Simulation summary

[DFT-r2SCAN] Sc-Zr-Ni compound ScZrNi2 (Amm2): bare conduction-electron plasma energy E_p = 3.91 eV, minimum unscreened plasma energy over polarizations = 3.30 eV, position of the lowest plasmon resonance = 15.08 eV, −ε′/ε″ (633 nm) = 0.06, total solar absorptance of an opaque surface = 41 %, luminous transmittance of a 10 nm thick film = 22 %
[r²SCAN+rVV10 shifted to the HSE06 gap] sodium protactinium arsenide (NaPaAs2) (R-3m): real part of the refractive index at 589 nm with the electric field perpendicular to c = 5.97, n (E ∥ c, λ = 589 nm) = 3.54
[DFT-r2SCAN] KCaSiO4H (P2_1): ΔE_hull = 17 meV/atom, atomisation energy per atom = 5.27 eV per atom, mass density = 2.82 g/cc
[DFT-r2SCAN] Mg-Cu-Al compound MgCu6Al8 (R-3): Cu NQCC (absolute value) = 2.43 MHz, highest Cu NQR frequency = 1.30 MHz